DFT results

native oxide of tungsten, modeled as amorphous WO3 with 4.1 OH per nm², HfCl4 adsorbed on a full inhibitor layer of butylphosphonic acid (bound by BuPO3H2 + OH* → PC4H10O3* + H2O; 1.4 per nm²), in-plane cell area 1.46 nm² / r2SCAN+rVV10 (remark: one patch of a glass that a learned potential made; the adsorbed precursor has a lower state, perhaps behind a barrier) / minimum Cl(molecule)–H(inhibitor) distance: 2.02 Å / minimum Hf(molecule)–O(inhibitor) distance: 2.50 Å / shortest Hf–O distance between the molecule and the surface (Hf in the molecule, O in the surface): 2.19 Å / height of the precursor Hf atom above the topmost heavy atom of the undisturbed layer: -0.3 Å / sum of the Bader net atomic charges over the adsorbed molecule: -0.02 e
pristine W(110), WCl5 adsorbed on a full inhibitor layer of butanethiol (bound by BuSH → C4H9S* + ½ H2; 6.1 per nm²), in-plane cell area 1.48 nm² / r2SCAN+rVV10 (remark: the adsorbed precursor is ionized, so this holds only at about one per cell) / minimum Cl(molecule)–H(inhibitor) distance: 2.80 Å / height of the precursor W atom above the topmost heavy atom of the undisturbed layer: 3.5 Å / sum of the Bader net atomic charges over the adsorbed molecule: -0.54 e